DFT results

With r²SCAN with HSE06 band edges, we obtain for Hᵢ in potassium calcium fluoride (KCaF₃) [Pnma, #62] a (-/+) transition level above the valence band of 6.17 eV and a (-/+) transition level below the conduction band of 2.80 eV.

With r²SCAN with HSE06 band edges, we obtain for V_Al in Al₃O₃N [R3̄m, #166] (Wyck. 3a, frac. coords. 0 0 0) (remark: further charges may be stable) a (3-/2-) triple acceptor level above the valence band of 2.36 eV and a (3-/2-) triple acceptor level below the conduction band of 3.49 eV.

Calculations on Al_Si in HgCu₂SiTe₃S [Cm, #8] with r²SCAN+rVV10 with HSE06 band edges yield a (-/0) acceptor level above the valence band of 0.02 eV and a (-/0) acceptor level below the conduction band of 0.77 eV.

Calculations on V_S in InAsS₄ [I4̄, #82] with DD-RSH-CAM yield a (2-/-) double acceptor level above the valence band of 3.02 eV and a (2-/-) double acceptor level below the conduction band of 0.55 eV.

Calculations on N on S's site in bismuthinite (Bi2S3) [Pnma] (site 4c at 0.21 0.25 0.31) with HSE06 yield a (2+/3+) triple donor level above the valence band of 0.74 eV, a (2+/3+) triple donor level below the conduction band of 1.25 eV, a (+/2+) double donor level above the valence band of 0.79 eV, a (+/2+) double donor level below the conduction band of 1.20 eV, a (-/+) transition level above the valence band of 0.94 eV and a (-/+) transition level below the conduction band of 1.05 eV.

Calculations on La_Ba in melilite-type ZnBa₂Ge₂O₇ with DD-RSH-CAM yield a (-/+) transition level above the valence band of 6.25 eV and a (-/+) transition level below the conduction band of 0.99 eV.

Calculations on Hᵢ in scandium dioxide (ScO₂) [C2/m, #12] with r²SCAN with HSE06 band edges yield a (-/+) transition level above the valence band of 3.32 eV and a (-/+) transition level below the conduction band of 2.00 eV.

Calculations on Mg on Ga's site in CuGaTeS [Cc] with r²SCAN with HSE06 band edges yield a (-/0) acceptor level above the valence band of 0.04 eV and a (-/0) acceptor level below the conduction band of 1.59 eV.

Calculations on Ti on W's site in 2H-WS2 [P63/mmc] with r2SCAN yield a (-/0) acceptor level above the valence band of 0.09 eV and a (2-/-) double acceptor level above the valence band of 0.48 eV.

Calculations on O on N's site in Al5C3N [P63/mmc] with DD-RSH-CAM yield a (0/+) donor level above the valence band of 2.55 eV and a (0/+) donor level below the conduction band of 0.02 eV.

Calculations on Cl_O in CdHgO₂ [C2/m, #12] with HSE06 (remark: The perfect crystal gains by a distortion that a defect or a carrier set off in another calculation, so it is probably unstable at 0 K, and these numbers are for the undistorted form) yield a (0/+) donor level above the valence band of 1.91 eV and a (0/+) donor level below the conduction band of 0.07 eV.

Calculations on Te_Ga in chalcopyrite copper gallium telluride with HSE06 (remark: further charges may be stable) yield a (0/+) donor level above the valence band of 0.31 eV, a (0/+) donor level below the conduction band of 1.08 eV, a (-/0) acceptor level above the valence band of 0.61 eV, a (-/0) acceptor level below the conduction band of 0.78 eV, a (3-/-) transition level above the valence band of 1.32 eV and a (3-/-) transition level below the conduction band of 0.07 eV.

Calculations on interstitial H in YPS [Pnma] with r²SCAN with HSE06 band edges yield a (0/+) donor level above the valence band of 0.89 eV and a (0/+) donor level below the conduction band of 0.02 eV.

With r²SCAN with HSE06 band edges, we obtain for V_O in NiBaO₂ [Cmcm, #63] a (0/+) donor level above the valence band of 1.26 eV, a (0/+) donor level below the conduction band of 1.43 eV, a (-/0) acceptor level above the valence band of 1.92 eV and a (-/0) acceptor level below the conduction band of 0.76 eV.

Calculations on O_S in niobium trisulfide-I [P1̄, #2] (on the 2i (0.38, 0.38, 0.19) site) with r²SCAN+rVV10 with HSE06 band edges yield a (+/2+) double donor level above the valence band of 0.34 eV, a (+/2+) double donor level below the conduction band of 0.75 eV, a (0/+) donor level above the valence band of 0.70 eV, a (0/+) donor level below the conduction band of 0.40 eV, a (-/0) acceptor level above the valence band of 0.92 eV and a (-/0) acceptor level below the conduction band of 0.17 eV.

Calculations on the Ca_Hf–Si_Hf center in monoclinic hafnia [P2₁/c, #14] with HSE06 (remark: the host may rearrange around Ca_Hf–Si_Hf(+1); a lower state of Ca_Hf–Si_Hf(+1) may be missing; the host may rearrange around Ca_Hf–Si_Hf(0)) yield a (0/+) donor level above the valence band of 0.56 eV and a (0/+) donor level below the conduction band of 5.12 eV.

Calculations on V_B in kotoite (magnesium orthoborate) with HSE06 yield a (+/2+) double donor level above the valence band of 0.12 eV, a (+/2+) double donor level below the conduction band of 7.15 eV, a (-/+) transition level above the valence band of 2.67 eV, a (-/+) transition level below the conduction band of 4.59 eV, a (2-/-) double acceptor level above the valence band of 3.58 eV and a (2-/-) double acceptor level below the conduction band of 3.68 eV.

Calculations on interstitial Bi in BiSbTe3 [P2/m] with HSE06 yield a (+/3+) transition level above the valence band of 0.55 eV and a (+/3+) transition level below the conduction band of 0.10 eV.

With HSE06, we obtain for Cl on O's site in C14H11LiO4 [P-1] (site 2i at 0.34 0.28 0.1) a (0/+) donor level above the valence band of 2.81 eV and a (0/+) donor level below the conduction band of 1.63 eV.

With r²SCAN with HSE06 band edges, we obtain for Li_Zn in BeZn₃S₄ [I4̄2m, #121] (Wyck. 2a, frac. coords. 0 0 0) (remark: further charges may be stable) a (-/0) acceptor level above the valence band of 0.33 eV and a (-/0) acceptor level below the conduction band of 3.67 eV.

Calculations on Sn on In's site next to a vacancy of Ga in InGaZnO4 [P2/m] (an ordered alloy) with HSE06 (remark: Sn_In–v_Ga(+3) can rearrange into a lower defect; the host may rearrange around Sn_In–v_Ga(+3); Sn_In–v_Ga(+2) can rearrange into a lower defect; the host may rearrange around Sn_In–v_Ga(+2)) yield a (2+/3+) triple donor level above the valence band of 0.41 eV and a (2+/3+) triple donor level below the conduction band of 2.57 eV.

With HSE06, we obtain for K_Ca in Ca₆K₂Si₄O₁₅ [P2/c, #13] (Wyckoff position 2e at (0, 0.7, 0.25)) (remark: further charges may be stable) a (-/0) acceptor level above the valence band of 0.65 eV and a (-/0) acceptor level below the conduction band of 6.01 eV.

With r²SCAN+rVV10 with HSE06 band edges, we obtain for V_S in AgLaBaSe₂S [Cmcm, #63] (remark: further charges may be stable) a (0/2+) transition level above the valence band of 0.95 eV and a (0/2+) transition level below the conduction band of 1.36 eV.

Calculations on F_O in AlScCO [P6₃mc, #186] with r²SCAN with HSE06 band edges yield a (0/+) donor level above the valence band of 2.15 eV and a (0/+) donor level below the conduction band of 0.02 eV.